DFT results

crystal; symmetry; case; functional; remark; result; measured
Ru; Fm-3m; -; PBEsol; -; "DOS within ~0.4 eV of E_F 1.082 states/eV per atom; isotropic shear modulus μ (Hill approximation) 198.2 GPa; VRH Young's modulus 498.7 GPa; elastic tensor component C11 520.4 GPa; elastic tensor component C12 256.0 GPa; elastic tensor component C44 259.9 GPa"; Ru (P63/mmc): shear modulus = 172 GPa, Young's modulus = 414 GPa (annealed)
triclinic SrCaN2H; No. 2; -; rVV10; -; DOS within ~0.4 eV of E_F 0.388 states/eV per atom; -
orthorhombic Mg3ZnY2Si4; No. 69; -; PBEsol; -; "DOS within ~0.4 eV of E_F 0.325 states/eV per atom; isotropic shear modulus μ (Hill approximation) 44.82 GPa; VRH Young's modulus 112.8 GPa; highest zone-center phonon frequency of the computed cell 478.3 1/cm; Poisson's ratio (Voigt–Reuss–Hill average) 0.259; isotropic aggregate V_P 6.063 km/s"; -
Fe3RuPt8; C2/m; -; PBEsol; not the ground state; "DOS within ~0.4 eV of E_F 0.924 states/eV per atom; DOS spin polarization near E_F -0.76 %; isotropic shear modulus μ (Hill approximation) 111.5 GPa; VRH Young's modulus 292.6 GPa; highest zone-center phonon frequency of the computed cell 256.4 1/cm; highest spin magnetic moment among all atomic sites 2.996 μB"; -
monoclinic Pt4Pd3Au5; No. 8; -; r2SCAN; -; "DOS within ~0.4 eV of E_F 0.820 states/eV per atom; highest zone-center phonon frequency of the computed cell 193.4 1/cm"; -
orthorhombic Ca3Cu2O5; No. 71; -; MS1; -; DOS within ~0.4 eV of E_F 0.190 states/eV per atom; -
monoclinic Sc4HfTiIr6; No. 12; biaxial ε_∥ = +0.5%, (100) plane; HSEsol; -; "DOS within ~0.4 eV of E_F 0.257 states/eV per atom; elastic strain energy 1.022 meV atom⁻¹; average in-plane stress (tensile positive) 1.992 GPa"; -
Co5Si; Amm2; -; N12; -; "DOS within ~0.4 eV of E_F 1.336 states/eV per atom; DOS spin polarization near E_F -42.88 %; highest spin magnetic moment among all atomic sites 1.211 μB"; -
monoclinic SnSi4Ge2C; No. 6; -; r2SCAN; -; "DOS within ~0.4 eV of E_F 0.123 states/eV per atom; highest zone-center phonon frequency of the computed cell 747.2 1/cm; enthalpy of mixing ΔH_mix from the Pm end members SnSi6C and SnGe6C -5.665 meV atom⁻¹"; -
tetragonal Ir2CoNiGe8; No. 139; -; LDA; -; DOS within ~0.4 eV of E_F 0.348 states/eV per atom; -
tetragonal CaTaO3; No. 127; -; HSE06; -; "DOS within ~0.4 eV of E_F 0.216 states/eV per atom; isotropic shear modulus μ (Hill approximation) 79.46 GPa; VRH Young's modulus 208.6 GPa; elastic tensor component C11 245.9 GPa; elastic tensor component C12 141.5 GPa; elastic tensor component C13 119.4 GPa"; -
monoclinic Ag6CuNiIn4; No. 8; -; r2SCAN; doubtful; DOS within ~0.4 eV of E_F 0.318 states/eV per atom; -
rhombohedral Ti2NbMo3N6; No. 146; -; MS-PBEl; -; DOS within ~0.4 eV of E_F 0.339 states/eV per atom; -
tetragonal Sr2Ca2Ru4SiGe3; No. 107; biaxial ε_∥ = +2.4%, (001) plane; LDA; -; DOS within ~0.4 eV of E_F 0.416 states/eV per atom; -
monoclinic Sc6N3S2O; No. 12; -; HSE06; -; DOS within ~0.4 eV of E_F 0.245 states/eV per atom; -
monoclinic TiMo2Zr6N3; No. 12; -; LDA; -; DOS within ~0.4 eV of E_F 0.704 states/eV per atom; -
hexagonal Fe6BGe2; No. 189; -; r²SCAN-L; -; "DOS within ~0.4 eV of E_F 0.559 states/eV per atom; DOS spin polarization near E_F -52.39 %; highest spin magnetic moment among all atomic sites 2.370 μB"; -
AlB2-type MnB2; P6/mmm; -; LDA; -; "DOS within ~0.4 eV of E_F 0.326 states/eV per atom; highest spin magnetic moment among all atomic sites 2.181 μB"; ordered moment = 2.6 μB (for Mn, 77 K)
tetragonal VCu3; No. 139; -; r2SCAN; -; "DOS within ~0.4 eV of E_F 0.620 states/eV per atom; highest zone-center phonon frequency of the computed cell 284.5 1/cm"; -
orthorhombic MnCuPtAu; No. 47; -; HSEsol; -; "DOS within ~0.4 eV of E_F 0.183 states/eV per atom; highest spin magnetic moment among all atomic sites 4.412 μB"; -
YZr4O9; P1; at 2.5 GPa; r²SCAN+D3(BJ); -; DOS within ~0.4 eV of E_F 0.295 states/eV per atom; -
trigonal SnMo3Se2Te6; No. 156; -; BEEF-vdW; doubtful; DOS within ~0.4 eV of E_F 0.291 states/eV per atom; -
orthorhombic Ca6NiPd2In3; No. 65; -; PBEsol; -; "DOS within ~0.4 eV of E_F 0.564 states/eV per atom; isotropic shear modulus μ (Hill approximation) 23.39 GPa; VRH Young's modulus 60.21 GPa; highest zone-center phonon frequency of the computed cell 211.8 1/cm; enthalpy of mixing ΔH_mix from the P4/mmm end members Ca2PdIn and Ca2NiIn 2.124 meV atom⁻¹; Poisson's ratio (Voigt–Reuss–Hill average) 0.287"; -
monoclinic HfIn5Pt4; No. 12; -; HSE06; -; "DOS within ~0.4 eV of E_F 0.210 states/eV per atom; enthalpy of mixing ΔH_mix from the P-3m1 end members Hf3Pt2 and In3Pt2 -58.95 meV atom⁻¹"; -